Simulation summary

With r²SCAN+D3(BJ), we obtain for a sheet of cadmium chloride [R-3m] (number of layers: 1) an ionization potential (IP) of 8.4 eV.